* fcc Ni, Re_{Ni}: RPBE (remark: this method missed its lab check) ΔE_f at a hydrostatic volume change ΔV/V_0 = -1.5% 69 meV, ΔE_f at a hydrostatic volume change ΔV/V_0 = +1.5% -63 meV, strain-induced change in formation energy, (111) biaxial strain of -2% 144 meV, strain-induced change in formation energy, (111) biaxial strain of +2% -105 meV, strain-induced shift in formation energy, uniaxial stress along [100], ε = -1% 13 meV, strain-induced shift in formation energy, uniaxial stress along [100], ε = +1% -12 meV
* bcc Mo(110) / about 7 Å of melt-quenched MoO2 / hcp Ru(0001) junction, the lowest in energy of 3 small samples, listed from the bottom up, matched at 14:15 surface cells, strained by up to 1.4%, each crystal's close-packed rows turned from the last one's by 11°: RPBE (remark: the same calculation in r2SCAN missed its lab check; a learned potential made the glass; the film has reacted with the leads) W_sep (rigid) at the weakest rigid cut 1.49 J/m2, W_sep (relaxed) at the weakest rigid cut 0.32 J/m2, rigid W_sep between the lower Mo and the MoO2 6.82 J/m2, unrelaxed W_ad, MoO2/upper Ru 4.03 J/m2
* amorphous Ga2O3, H atom (neighbours Ga at 1.52 Å (which has 4 O); nearest O at 2.40 and 2.55 Å) at an O vacancy holding one H (charge -1; as H on metal; the missing O was bonded to 3 Ga; nearest metals Ga at 1.6 Å, Ga at 1.6 Å, Ga at 2.1 Å, Ga at 3.3 Å and Ga at 3.4 Å): HSE06 on r²SCAN geometries (remark: such values missed their lab check, which had only other elements; a learned potential made the glass; metals trap two of the electrons, and in HSE06 such forms are almost never as stable as charge +1) ²H C_Q 0.088 MHz, electric-field-gradient (EFG) asymmetry η 0.08
* reaction [Co(C6H5N3)(H2O)5]²⁺ ⇌ [Co(C6H4N3)(H2O)5]⁺ + H⁺ in aqueous solution, ligand, in any protonation state: benzotriazole: r²SCAN-D4/SMD//B3LYP-D4 with 12 explicit outer waters (remark: the same calculation in ωB97M-V/SMD missed its lab check; the method's mean absolute error on like measurements is 2.6 log units) pK_a at 25 °C 2.8
* clean (111) facet of Cu, reaction Hf(NMe2)4 → C8H23HfN4* + H* (by C-H scission; Hf(NMe2)4 = tetrakis(dimethylamido)hafnium) at a full inhibitor layer of trichloro(propyl)silane (bound by Si(nPr)Cl3 → SiC3H7Cl2* + Cl*; 2.0 per nm²), in-plane cell area 1.48 nm², pressure of the gas 10 Pa: transition-state theory on r²SCAN+rVV10 (remark: not checked against measurements; an unconfirmed saddle; the inhibitors move aside, over an unknown barrier; with estimated vibrations) activation energy of the reaction from the adsorbed state, from the local Arrhenius slope at 250 °C 0.45 eV, log10 of the first-order pre-exponential factor for reaction of the adsorbed species in s⁻¹ at 250 °C 9.9, log10 of the rate constant from the adsorbed state in s⁻¹ at 250 °C 5.5, log10 of the rate constant of the reverse reaction in s⁻¹ at 250 °C 8.3, log10 of the reactive sticking probability at 250 °C -7.5
* amorphous HfO2 surface bearing 6.7 OH groups per nm², reaction HfCp2Cl2 → Hf(C5H5)2Cl* + Cl* (HfCp2Cl2 = dichlorobis(cyclopentadienyl)hafnium), simulation cell cross-section 1.19 nm²: r²SCAN+rVV10 (remark: not checked against measurements; one patch of a glass that a learned potential made) final-state energy with products adsorbed, relative to reactants at infinite separation -1.45 eV
* dissociative electron capture by gaseous CH3CHF2 to give CH3CHF + F⁻, parent molecule: 1,1-difluoroethane: B2GP-PLYP-D3(BJ)//ωB97X-D3(BJ) (remark: not checked against measurements) 0 K thermochemical limit for the reaction 1.72 eV
* Mo (Im-3m, #229), strained along the (111) plane normal, no lateral cell relaxation: r²SCAN (remark: past the first instability in r2SCAN) effective elastic modulus of the slowest sound wave at tensile strain ε = 15% 38.2 GPa, effective elastic modulus of the slowest sound wave at tensile strain ε = 18% 40.1 GPa, effective elastic modulus of the slowest sound wave at tensile strain ε = 27% 27.4 GPa
* Y11Ni4In9 (Cmmm, #65), r2SCAN cell and atomic positions, with b > a > c: r²SCAN with spin–orbit coupling + Boltzmann transport with a constant mean free path (remark: not checked against measurements) transverse ordinary magnetoresistance Δρ/ρ_0 (three-axis mean, B × mean free path = 100 T·nm) 4.4 %, transverse ordinary magnetoresistance Δρ/ρ_0 (three-axis mean, B × mean free path = 1000 T·nm) 100 %, three-axis-averaged longitudinal orbital magnetoresistance at Bλ = 100 T·nm 1.8 %, three-axis-averaged longitudinal orbital magnetoresistance at Bλ = 1000 T·nm 22 %
* isolated system of one neutral krypton atom and one neutral tellurium atom, lowest-energy state found, μ > 0 for Te(δ+) polarity: scalar-relativistic r²SCAN dipole moment function μ(R) at R = 1.3 Å -4.10 D, dipole moment function μ(R) at R = 1.4 Å -4.13 D, dipole moment function μ(R) at R = 1.5 Å -4.11 D, dipole moment function μ(R) at R = 1.6 Å -4.07 D, dipole moment function μ(R) at R = 1.8 Å -3.94 D, dipole moment function μ(R) at R = 2 Å -3.74 D
* beta-Si3N4 (P6_3/m, #176), P_{Si}, overall spin moment 1 μB when the defect charge is 0, 0 μB when it is -1, metastable arrangement when it is 0: DD-r²SCAN (remark: one charge is never the lowest (negative U); it has rearranged away from the named sites; one vibration describes it poorly; other motions may carry the capture; such barriers missed their lab check, and real ones can be far lower) electron capture barrier from Marcus theory (initial charge state 0) 0.03 eV
* reaction cyclo[CH2CH2CH2CH2CHCH]* → cyclo[CH2CH2CH2CHCHCH]* + H* on Si-terminated C49-TiSi2(021) (axes a < c < b): r²SCAN+rVV10//rev-vdW-DF2 (remark: the same calculation in rev-vdW-DF2 missed its lab check) E_TS − E_IS, with the adsorbed reactant as initial state 1.15 eV, transition-state level on the energy profile, with the gas-phase reactant as zero -0.22 eV
* CHCHCHCHCHCHCCH* dissociation into CHCHCHCHCCH* and C2H2* on the Al-terminated θ-CuAl2(001) surface: RPBE//rev-vdW-DF2 (remark: not checked against measurements) ΔE of reaction with adsorbates at infinite separation -0.04 eV
* gas-phase reaction SiMe3(NEt2) → SiHMe3 + EtN=CHMe: transition-state theory on ωB97M-V//PBE0-D3(BJ) (remark: not checked against measurements) log10(k∞/s⁻¹) at 200 °C -24.4, log10(k∞/s⁻¹) at 300 °C -17.9, log10(k∞/s⁻¹) at 400 °C -13.3
* substitutional nitrogen impurity (N_O) in amorphous In-Ga-Zn-O of composition In:Ga:Zn = 10:1:1, averaged over sites, Fermi level at E_C, chemical potentials from ½N2 and ½O2: HSE06 (relaxed in HSE06) (remark: a learned potential made the glass; not checked against measurements, and a related check on crystals missed) E^f (q = -1) 4.26 eV
* gaseous Ni(NH2)2, name: diamidonickel: binary-encounter-Bethe (BEB) theory on Hartree-Fock orbitals with an ωB97M-V threshold (remark: not checked against measurements; its ionization threshold is unsure; Hartree-Fock's electronic state may differ from DFT's) ionization rate constant K_iz for Maxwellian electrons at T_e = 2 eV 2.9e-16 m³/s, ionization rate constant K_iz for Maxwellian electrons at T_e = 3 eV 2e-15 m³/s, ionization rate constant K_iz for Maxwellian electrons at T_e = 5 eV 1.2e-14 m³/s, ionization rate constant K_iz for Maxwellian electrons at T_e = 10 eV 5.6e-14 m³/s